First-principles data

At the DFT-r2SCAN level, Mn3Tl2Te6O18 (P-1) shows a largest spin moment on one atom of 4.520 μB.